Computed values

Calculations on CuMnInSe3 (space group Cm) with r²SCAN + spin-orbit coupling yield a local orbital moment on Mn with [1 −0.03 0.55] as the spin quantisation axis of 0.014 Bohr magnetons and a local orbital moment on Mn with [0.09 0 1] as the spin quantisation axis of 0.012 Bohr magnetons.
Calculations on orthorhombic Sr2Si (space group Pnma) with r²SCAN + spin-orbit coupling (remark: The undoped crystal's own electrons and holes change the coefficient by 10 μV/K or more up to 10¹⁸ per cm³ at 600 K and up to 10¹⁹ at 900 K, and the second set's often at heavier doping and lower temperature too. Those values, of which some even have their sign reversed, hang on the gap, and on giving electrons and holes the same relaxation time. r2SCAN usually makes a gap too narrow) yield a Seebeck coefficient S of the undoped material at 300 K of -374 μV/K.
Calculations on Gd on Y's site in SrY2O4 (space group Cmcm) (in the growth that favours it most) with r²SCAN with HSE06 band edges yield a defect formation enthalpy with the Fermi energy at midgap of 0.04 eV.
Calculations on K3CmF8 (space group I4/mmm) with r²SCAN shifted to the HSE06 gap yield a direct optical absorption coefficient α at λ = 589 nm of 5.0 per μm.
Calculations on CsMn(CN)3 (space group Fm-3m) with r2SCAN yield an average net Bader charge per Cs atom of 0.91 e, an average net Bader charge per Mn atom of 1.46 e, an average net Bader charge per C atom of 0.74 e and an average net Bader charge per N atom of -1.53 e.
With r²SCAN+U, we obtain for LaCuFeO4(O2) (space group P1) an rms atomic displacement of lanthanum per Cartesian direction at 0 K of 0.036 angstrom, an rms atomic displacement of copper per Cartesian direction at 0 K of 0.042 angstrom, an rms atomic displacement of iron per Cartesian direction at 0 K of 0.041 angstrom and an rms atomic displacement of oxygen per Cartesian direction at 0 K of 0.066 angstrom.
With r²SCAN+rVV10, we obtain for BaYAuSe2S (space group Cmcm) a V_zz(Au) of -5.26 ×10²¹ V/m², an EFG asymmetry (Au) of 0.63, an Au quadrupolar coupling magnitude of 69.6 MHz and a maximum gold nuclear quadrupole resonance (NQR) frequency of 37.1 MHz.
Calculations on P-4m2 Si3Ge(112) [diamond structure (110)] on I-42d CuAlS2(110) with HSE06 (remark: not checked against measurements) yield a conduction band discontinuity ΔE_c (positive if higher in Si3Ge) of -0.82 eV.